| Compound | Case | Functional | Remark | Result |
|---|---|---|---|---|
| a-SiO2 (4.1 OH/nm²) | reaction [C6H5O]* + HfCl4 → Cl* + [C6H5O]HfCl3 at a full inhibitor layer of phenol (bound by phenol + OH* → C6H5O* + H2O; 4.1 per nm²), supercell area 1.45 nm², p_gas = 10 Pa | transition-state theory on HSE06-D3(BJ)//r²SCAN+rVV10 | not checked against measurements; one patch of a glass that a learned potential made; the slab has a lower form; with estimated vibrations | log10 of the net rate per site in s⁻¹, ignoring competing reactions (150 °C) -23.1; log10 of the net rate per site in s⁻¹, ignoring competing reactions (250 °C) -18.9; log10 of the net rate per site in s⁻¹, ignoring competing reactions (350 °C) -16.0 |
| amorphous MoO3 with 4.1 OH/nm² (model of the native oxide on Mo) | reaction Ru(tmm)(CO)3 → Ru(tmm)(CO)2* + CO (Ru(tmm)(CO)3 = tricarbonyl(trimethylenemethane)ruthenium) at a full inhibitor layer of (dimethylamino)trimethylsilane (bound by SiMe3(NMe2) + H* → SiC3H9* + C2H7N; 2.7 per nm²), A = 1.46 nm² per cell | HSE06-D3(BJ)//r²SCAN+rVV10 | not checked against measurements; one patch of a glass that a learned potential made | shift of the transition-state energy by the inhibitor (inhibited less uninhibited surface, each at its best site) 0.47 eV |
| hydroxylated (-111) surface of monoclinic HfO2 with terminal and bridging OH coverages of 2.3 and 2.3 nm⁻², respectively | reaction O-H* + HfCl4 → O-HfCl3* + HCl at a full inhibitor layer of aniline (bound by aniline + OH* → C6H6N* + H2O; 4.6 per nm²), less one molecule per cell,, supercell area 1.31 nm², p_gas = 10 Pa | transition-state theory on HSE06-D3(BJ)//r²SCAN+rVV10 | not checked against measurements; with estimated vibrations | log10 of the net rate per site in s⁻¹, ignoring competing reactions (150 °C) -2.0; log10 of the net rate per site in s⁻¹, ignoring competing reactions (250 °C) -1.9; log10 of the net rate per site in s⁻¹, ignoring competing reactions (350 °C) -1.8 |
| H–Si(110) (every top-layer Si singly H-terminated) | reaction Si-H* + Si3H8 → Si-SiH3* + SiH3(SiH3), A = 1.25 nm² per cell | optB88-vdW//r²SCAN+rVV10 | not checked against measurements | reaction energy (from the separated reactants to the adsorbed products) -0.47 eV; reaction energy (from the separated reactants to the separated products) -0.19 eV; desorption energy of the gaseous product 0.28 eV |
| Cu(100) (clean surface) | HfCl4 adsorbed on a full inhibitor layer of butanethiol (bound by BuSH → C4H9S* + ½ H2; 5.9 per nm²), supercell area 1.01 nm², p_gas = 10 Pa | transition-state theory on rev-vdW-DF2//r²SCAN+rVV10 | not checked against measurements; with estimated vibrations | log10 of the equilibrium fractional coverage by the intact molecule, ignoring reactions (250 °C) -10.7 |
| amorphous WO3 with 4.1 OH per nm² (a model of tungsten's native oxide), carrying the product of O-H* + Mo(cht)(CO)3 → O-Mo(CO)3(cht·H)* | H2 adsorbed, supercell area 1.46 nm², p_gas = 10 Pa | transition-state theory on rev-vdW-DF2//r²SCAN+rVV10 | not checked against measurements; one patch of a glass that a learned potential made; the precursor's own reaction is doubtful | log10 of the equilibrium fractional coverage by the intact molecule, ignoring reactions (250 °C) -7.1 |
| bare Ru(0001) | reaction Ru(EtCp)2 → C14H17Ru* + H* (by C-H scission; Ru(EtCp)2 = bis(ethylcyclopentadienyl)ruthenium) at a full inhibitor layer of butylsilane (bound by SiH3(nBu) → SiC4H10* + H2; 6.3 per nm²), 1.57 nm² cell, gas at 10 Pa | transition-state theory on rev-vdW-DF2//r²SCAN+rVV10 | not checked against measurements; a surface atom is drawn up, over an unknown barrier; from a constrained structure, not a true saddle; the final products' energy is unknown; the reference layer relaxed to a lower form; with estimated vibrations | log10 of the net rate per site in s⁻¹, ignoring competing reactions (150 °C) -71.9; log10 of the net rate per site in s⁻¹, ignoring competing reactions (250 °C) -58.5; log10 of the net rate per site in s⁻¹, ignoring competing reactions (350 °C) -49.3 |
| Mo(110) (clean surface) | reaction MoCl5 → MoCl4* + Cl* at a full inhibitor layer of octylphosphonic acid (bound by OctPO3H2 → PC8H18O3* + ½ H2; 5.9 per nm²), A = 1.54 nm² per cell | r²SCAN+rVV10 | not checked against measurements; from a constrained structure, not a true saddle; the adsorbed precursor is ionized, so this holds only at about one per cell | activation barrier (from the adsorbed state) 8.04 eV |
| (2×1)-reconstructed Si0.5Ge0.5(100) with each dimer atom capped by one H | reaction MoO2Cl2 → MoO2Cl* + Cl* (opening one of the surface's Si-Ge bonds), A = 1.22 nm² per cell | HSE06-D3(BJ)//r²SCAN+rVV10 | not checked against measurements; one random arrangement of the alloy | reaction energy (from the separated reactants to the adsorbed products) -0.46 eV |
| disordered RuO2 layer on Ru(0001), with 3.8 OH per nm² (a model of ruthenium's native oxide) | reaction C2H3O2* + H2 → AcOH + H* at a full inhibitor layer of acetic acid (bound by AcOH + OH* → C2H3O2* + H2O; 3.8 per nm²), 1.57 nm² cell, gas at 10 Pa | transition-state theory on optB88-vdW//r²SCAN+rVV10 | r2SCAN+rVV10 missed its lab check on layers' densities and losses; its electronic state is in doubt; one patch of a glass that a learned potential made; the loss may only thin the layer | log10 of the net rate per site in s⁻¹, ignoring competing reactions (150 °C) -8.9; log10 of the net rate per site in s⁻¹, ignoring competing reactions (250 °C) -5.8; log10 of the net rate per site in s⁻¹, ignoring competing reactions (350 °C) -4.0; log10 of the net rate per site in s⁻¹, ignoring competing reactions (450 °C) -3.0 |
| pristine TiN(100) | bis(cyclopentadienyl)cobalt adsorbed, A = 1.16 nm² per cell | r²SCAN+rVV10 | not checked against measurements | molecular adsorption energy (negative if bound) -0.98 eV |
| W(110) (clean surface) | reaction MoO2(acac)2 → C10H13MoO6* + H* (by C-H scission; MoO2(acac)2 = bis(acetylacetonato)dioxomolybdenum) at a full inhibitor layer of acetylacetone (enol) (bound by Hacac → C5H7O2* + ½ H2; 2.7 per nm²), less one molecule per cell,, supercell area 1.48 nm², p_gas = 10 Pa | transition-state theory on optB88-vdW//r²SCAN+rVV10 | not checked against measurements; assumes that the H is carried off; with estimated vibrations | log10 of the net rate per site in s⁻¹, ignoring competing reactions (150 °C) 4.2; log10 of the net rate per site in s⁻¹, ignoring competing reactions (250 °C) 4.1; log10 of the net rate per site in s⁻¹, ignoring competing reactions (350 °C) 4.1 |
| bare cubic TaN(100), distorted | pentakis(dimethylamido)tantalum adsorbed on a full inhibitor layer of bis(dimethylamino)dimethylsilane (bound by SiMe2(NMe2)2 → SiC4H12N* + C2H6N*; 1.3 per nm²), supercell area 1.54 nm², p_gas = 10 Pa | transition-state theory on rev-vdW-DF2//r²SCAN+rVV10 | not checked against measurements; its electronic state is in doubt; the ideal slab's distortion is peculiar to this cell; with estimated vibrations | log10 of the equilibrium fractional coverage by the intact molecule, ignoring reactions (250 °C) -9.4 |
| 4H-SiC(0001) with 1 ML of H (one atop each surface Si) | reaction Ru(PhEt)(Et-chd) → Ru(PhEt)* + Et-chd (Ru(PhEt)(Et-chd) = (1-ethyl-1,4-cyclohexadiene)(ethylbenzene)ruthenium), A = 0.98 nm² per cell | r²SCAN+rVV10 | not checked against measurements; on the hexagonally stacked one of this polytype's two terraces | reaction energy (from the separated reactants to the adsorbed products) 0.16 eV; reaction energy (from the separated reactants to the separated products) 0.65 eV; desorption energy of the gaseous product 0.48 eV |
| NiSi(010) (bare, space group Pnma, shortest axis b) | reaction Ru(dmbd)(CO)3 → Ru(dmbd)(CO)2* + CO* (Ru(dmbd)(CO)3 = tricarbonyl(2,3-dimethylbutadiene)ruthenium), A = 1.13 nm² per cell | optB88-vdW//r²SCAN+rVV10 | not checked against measurements; the slab has a lower form | reaction energy (from the separated reactants to the adsorbed products) -2.02 eV |
| Pt(111) (clean surface) | reaction Ru(cymene)(chd) → Ru(chd)* + cymene* (Ru(cymene)(chd) = (1,3-cyclohexadiene)(p-cymene)ruthenium), supercell area 1.07 nm², p_gas = 10 Pa | transition-state theory on r²SCAN+rVV10 | this method missed its lab check on sticking probabilities; crowded by its periodic images; from a constrained structure, not a true saddle; its electronic state is in doubt; the adsorbed molecule has a nearly broken bond; with estimated vibrations | Arrhenius activation energy of the reaction from the adsorbed state (250 °C) 0.56 eV; log10 of the prefactor of the reaction from the adsorbed state in s⁻¹ (250 °C) 12.6; log10 of the rate constant of the reaction from the adsorbed state in s⁻¹ (250 °C) 7.2; log10 of the forward rate per site in s⁻¹, ignoring the reverse reaction (250 °C) 4.1 |
| Co(0001) (clean surface) | tris(acetylacetonato)ruthenium adsorbed, supercell area 1.47 nm², p_gas = 10 Pa | transition-state theory on optB88-vdW//r²SCAN+rVV10 | not checked against measurements; crowded by its periodic images; the adsorbed molecule has a nearly broken bond | log10 of the equilibrium fractional coverage by the intact molecule, ignoring reactions (250 °C) 0.0 |
| amorphous Si3N4 with 4.3 NH2 and 4.3 NH per nm² | reaction N-H* + HfCp(NMe2)3 → N-Hf(NMe2)3* + CpH (HfCp(NMe2)3 = (cyclopentadienyl)tris(dimethylamido)hafnium), 1.16 nm² cell, gas at 10 Pa | transition-state theory on optB88-vdW//r²SCAN+rVV10 | r2SCAN+rVV10 missed its lab check on sticking probabilities; a lower, reacted state exists; crowded by its periodic images; its edge-sharing tetrahedra may be unusually reactive; one patch of a glass that a learned potential made; the slab has a lower form; with estimated vibrations | log10 of the net rate per site in s⁻¹, ignoring competing reactions (150 °C) -3.9; log10 of the net rate per site in s⁻¹, ignoring competing reactions (250 °C) -3.9; log10 of the net rate per site in s⁻¹, ignoring competing reactions (350 °C) -4.0; log10 of the net rate per site in s⁻¹, ignoring competing reactions (450 °C) -4.0 |
| a-InGaZnO4 (6.9 OH/nm²) | reaction [C6H6N]* + Ru(tmm)(CO)3 → [C6H6N]Ru(tmm)(CO)2* + CO (Ru(tmm)(CO)3 = tricarbonyl(trimethylenemethane)ruthenium) at a full inhibitor layer of aniline (bound by aniline + OH* → C6H6N* + H2O; 4.3 per nm²), A = 1.16 nm² per cell | r²SCAN+rVV10 | not checked against measurements; from a constrained structure, not a true saddle; one patch of a glass that a learned potential made; the slab has a lower form | transition-state energy (relative to the separated reactants) 3.41 eV; activation barrier (from the adsorbed state) 4.00 eV |
| wurtzite CoO(0001) with 5.7 bridging OH per nm² (a model of cobalt's native oxide) | reaction C2H5O* + H2 → EtOH + H* at a full inhibitor layer of ethanol (bound by EtOH + OH* → C2H5O* + H2O; 5.7 per nm²), 1.40 nm² cell, gas at 10 Pa | transition-state theory on r²SCAN+rVV10 | this method missed its lab check on layers' densities and losses; the reference surface relaxed to a lower form | log10 of the reverse rate constant in s⁻¹ (250 °C) 10.8; Arrhenius activation energy of desorption of the gaseous product (250 °C) 0.89 eV; log10 of the prefactor of desorption of the gaseous product in s⁻¹ (250 °C) 17.7; log10 of the rate constant of desorption of the gaseous product in s⁻¹ (250 °C) 9.2; log10 of the reaction probability per collision (250 °C) -9.6 |
| a-Ta2O5 (4.7 OH/nm²) | MoCl5 adsorbed on a full inhibitor layer of trimethoxy(propyl)silane (bound by Si(nPr)(OMe)3 + H* → SiC5H13O2* + CH4O; 1.6 per nm²), supercell area 1.27 nm², p_gas = 10 Pa | transition-state theory on r²SCAN+rVV10 | not checked against measurements; one patch of a glass that a learned potential made; the slab has a lower form; with estimated vibrations | log10 of the equilibrium fractional coverage by the intact molecule, ignoring reactions (400 °C) -4.9 |